Calculated properties

Within DFT (r2SCAN), Ti4V4Mo3 (C2/m) is found to have a ⟨V_Bader⟩(Ti) of 12.0 Å^3, a ⟨V_Bader⟩(V) of 14.4 Å^3 and a ⟨V_Bader⟩(Mo) of 21.0 Å^3. Zn₄As₂P (Fd3̄m, #227) was studied in DFT (r2SCAN), where its 3d-projected local density of states at the Fermi level per eV per zinc atom equals 0.023, its 4s-projected local density of states at the Fermi level per eV per arsenic atom equals 0.005, its 4p-projected local density of states at the Fermi level per eV per arsenic atom equals 0.99 and its 3p-projected local density of states at the Fermi level per eV per phosphorus atom equals 0.14.